DFT results

the Σ11 (113)[1-10] symmetric tilt grain boundary in CsCl-type RhAl | RPBE (remark: not checked against measurements) | grain boundary energy per unit area: 1.270 J/m²
Σ5 (310)[001] symmetric tilt grain boundary in θ-CuAl2 | DFT (PBEsol) (remark: not checked against measurements) | grain boundary energy per unit area: 0.285 J/m²
the Σ5 (430)/(100)[001] asymmetric tilt grain boundary in CsCl-type NiAl | DFT (PBEsol) (remark: not checked against measurements) | grain boundary energy per unit area: 1.267 J/m²
Σ83 (119)[1-10] symmetric tilt grain boundary in rock-salt ZrN | DFT (PBEsol) (remark: not checked against measurements) | grain boundary energy per unit area: 2.349 J/m²
bcc Ta Σ19[-111](532) STGB | RPBE (remark: the same calculation in r2SCAN missed its lab check; may depend on the cell's size) | grain boundary energy per unit area: 0.943 J/m²
the Σ39 (111) twist grain boundary in fcc Ir | RPBE (remark: the same calculation in r2SCAN missed its lab check) | grain boundary energy per unit area: 0.828 J/m²
78.6° [110] (0 0 1)/(-7 7 2) asymmetric tilt grain boundary in CsCl-type RuAl | r2SCAN meta-GGA (remark: not checked against measurements) | grain boundary energy per unit area: 1.69 J/m²
Σ15 (5-12)[11-2] symmetric tilt grain boundary in bcc W | RPBE (remark: the same calculation in r2SCAN missed its lab check) | grain boundary energy per unit area: 2.504 J/m²
[1-100]-tilt (11-23) symmetric grain boundary in hexagonal close-packed ruthenium | RPBE (remark: the same calculation in r2SCAN missed its lab check) | grain boundary energy per unit area: 1.728 J/m²
asymmetric 43.1° grain boundary (3 -15 5)/(13 -9 3) (Σ37) in fcc Rh | RPBE (remark: not checked against measurements) | grain boundary energy per unit area: 1.46 J/m²
Σ9 (111)/(-1-15)[1-10] asymmetric tilt grain boundary in rock-salt TiN | DFT (PBEsol) (remark: not checked against measurements; a lower structure may exist) | grain boundary energy per unit area: 2.542 J/m²
asymmetric 35.4° grain boundary (1 -4 1)/(-11 -4 5) (Σ27) in bcc Mo | r2SCAN meta-GGA (remark: not checked against measurements) | grain boundary energy per unit area: 2.17 J/m²